Computed values

TaYS4 (C2/c); r²SCAN+rVV10; B/G ratio 1.46; longitudinal speed of sound 3.36 km s⁻¹; S-wave velocity V_S 2.01 km s⁻¹; mean sound velocity v_m 2.23 km s⁻¹; Debye temp. 230 K; minimal lattice thermal conductivity (k_min) 0.50 W m⁻¹ K⁻¹
GaNi2YSr2O7 (Ima2); r²SCAN+U; B/G ratio 2.11; longitudinal speed of sound 5.87 km s⁻¹; S-wave velocity V_S 3.16 km s⁻¹; mean sound velocity v_m 3.53 km s⁻¹; Debye temp. 446 K; minimal lattice thermal conductivity (k_min) 1.2 W m⁻¹ K⁻¹
BaCo2(PO4)2 (R-3); r²SCAN+U; B/G ratio 1.64; longitudinal speed of sound 5.53 km s⁻¹; S-wave velocity V_S 3.21 km s⁻¹; mean sound velocity v_m 3.56 km s⁻¹; Debye temp. 460 K; minimal lattice thermal conductivity (k_min) 1.3 W m⁻¹ K⁻¹
MoYN3 (C2/c); r2SCAN; B/G ratio 1.39; longitudinal speed of sound 4.82 km s⁻¹; S-wave velocity V_S 2.92 km s⁻¹; mean sound velocity v_m 3.23 km s⁻¹; Debye temp. 391 K; minimal lattice thermal conductivity (k_min) 0.98 W m⁻¹ K⁻¹
Y3NiGa3Ge2 (P-62m); r2SCAN (remark: metallic, and in good metals electrons carry most of the heat); B/G ratio 1.79; longitudinal speed of sound 4.87 km s⁻¹; S-wave velocity V_S 2.75 km s⁻¹; mean sound velocity v_m 3.06 km s⁻¹; Debye temp. 340 K; minimal lattice thermal conductivity (k_min) 0.80 W m⁻¹ K⁻¹
La2Ir4InSi3 (P-4m2); r2SCAN (remark: metallic, and in good metals electrons carry most of the heat); B/G ratio 3.07; longitudinal speed of sound 4.61 km s⁻¹; S-wave velocity V_S 2.20 km s⁻¹; mean sound velocity v_m 2.47 km s⁻¹; Debye temp. 278 K; minimal lattice thermal conductivity (k_min) 0.72 W m⁻¹ K⁻¹
AgLa2C (Cmcm); r2SCAN (remark: metallic, and in good metals electrons carry most of the heat); B/G ratio 2.56; longitudinal speed of sound 3.66 km s⁻¹; S-wave velocity V_S 1.86 km s⁻¹; mean sound velocity v_m 2.08 km s⁻¹; Debye temp. 214 K; minimal lattice thermal conductivity (k_min) 0.49 W m⁻¹ K⁻¹
VCu3Te3Se (R3m); r2SCAN; B/G ratio 1.64; longitudinal speed of sound 3.31 km s⁻¹; S-wave velocity V_S 1.92 km s⁻¹; mean sound velocity v_m 2.13 km s⁻¹; Debye temp. 217 K; minimal lattice thermal conductivity (k_min) 0.47 W m⁻¹ K⁻¹
Sn2AuPd3 (P-3m1); r2SCAN (remark: metallic, and in good metals electrons carry most of the heat); B/G ratio 6.61; longitudinal speed of sound 3.71 km s⁻¹; S-wave velocity V_S 1.32 km s⁻¹; mean sound velocity v_m 1.50 km s⁻¹; Debye temp. 172 K; minimal lattice thermal conductivity (k_min) 0.53 W m⁻¹ K⁻¹
Zn2Ag5Sr5 (C2/m); r2SCAN (remark: metallic, and in good metals electrons carry most of the heat); B/G ratio 2.76; longitudinal speed of sound 3.06 km s⁻¹; S-wave velocity V_S 1.51 km s⁻¹; mean sound velocity v_m 1.70 km s⁻¹; Debye temp. 165 K; minimal lattice thermal conductivity (k_min) 0.36 W m⁻¹ K⁻¹
MgRhSn2 (Cmcm); r2SCAN (remark: metallic, and in good metals electrons carry most of the heat); B/G ratio 2.33; longitudinal speed of sound 4.46 km s⁻¹; S-wave velocity V_S 2.33 km s⁻¹; mean sound velocity v_m 2.61 km s⁻¹; Debye temp. 284 K; minimal lattice thermal conductivity (k_min) 0.68 W m⁻¹ K⁻¹
AlPd6W (P4/mmm); r2SCAN (remark: metallic, and in good metals electrons carry most of the heat); B/G ratio 2.38; longitudinal speed of sound 5.18 km s⁻¹; S-wave velocity V_S 2.69 km s⁻¹; mean sound velocity v_m 3.01 km s⁻¹; Debye temp. 366 K; minimal lattice thermal conductivity (k_min) 0.98 W m⁻¹ K⁻¹